Simulation summary

O vacancy near the interface of monoclinic-phase HfO2(001) on an amorphous SiO2 layer, 1.5 Å inside the m-HfO2 layer, measured from interface 1 by TASK (remark: one site in one model; a metastable level in HSE06; the defect moves or rebonds away from this site; the same calculation in HSE06 missed its lab check) => thermodynamic transition level ε(+2/+1) referenced to the valence band maximum of monoclinic HfO2 3.93 eV, thermodynamic transition level ε(-1/-2) referenced to the valence band maximum of monoclinic HfO2 4.94 eV